First-principles data

| compound | system | theory | remark | energy above the polar Pca2_1 film [meV per formula unit] |
|---|---|---|---|---|
| polar orthorhombic (Pca21) ZrO2 with Ga on 12.5% of the cation sites and compensating vacancies on 3.12% of the O sites | clamped to the polar phase's (111) plane at 0% biaxial strain, in its own lowest orientation, one quasi-random Zr28Ga4O62 cell | DFT (PBEsol) | not checked against measurements; the polar phase is strongly distorted; the best-oriented polar phase is strongly distorted | -1.7 |
| polar orthorhombic (Pca21) Hf0.5Zr0.5O2 with uncompensated vacancies on 1.56% of the O sites | clamped to the polar phase's (001) plane at 0% biaxial strain, in its own lowest orientation, one quasi-random Hf16Zr16O63 cell | r²SCAN+rVV10 | not checked against measurements | 0.0 |